Computed values

Q: What does r²SCAN+rVV10 give for a film of magnesium cyanamide (11-20) on CaGe2O5(10-1), lattice match 2?
A: The work of separation is 1.18 J/m^2, the shortest interatomic distance across the interface is 1.99 Å and the interface dipole barrier is 0.281 eV.